Simulation summary

LAK on r²SCAN geometries run on amorphous In-Ga-Zn oxide (In:Ga:Zn = 1:4:1), O atom (bonded to 2 In and 1 Ga; 3.35 Å from the defect) at an O vacancy with one H 2.0 Å away (charge -1; as H on metal; the missing O was bonded to 1 In and 2 Ga; the metals nearest to the vacant site are Ga at 1.5 Å, In at 1.6 Å, Ga at 2.3 Å, Ga at 3.3 Å and Zn at 3.6 Å) (remark: such values missed their lab check; a learned potential made the glass; metals trap two of the electrons, and in HSE06 such forms are almost never as stable as charge +1) finished: oxygen-17 quadrupolar coupling C_Q = 5.32 MHz
HSE06-D3(BJ)//r²SCAN+rVV10 run on H/4H-SiC(0001) at a coverage of one H on every surface Si site, etch step (*C)3Si• + HCl(g) → (*C)3SiCl + H(g) (the dangling bond taking Cl from HCl), 0.98 nm² slab model (remark: on the hexagonally stacked one of this polytype's two terraces) finished: calculated thin-slab energy gap before the reaction step, taking surface states into account = 2.21 eV, E_HOMO (slab, before reaction, vs. vacuum) = -5.63 eV, LUMO level of the slab before the etch step (E_vac = 0) = -3.42 eV, calculated band gap of the thin slab at the transition state, including surface states = 1.82 eV, calculated band gap E_g of the thin slab after reaction (surface states included, any gas-phase product removed) = 3.42 eV, E_HOMO of the reacted slab (E_vac = 0, any gas product removed) = -6.67 eV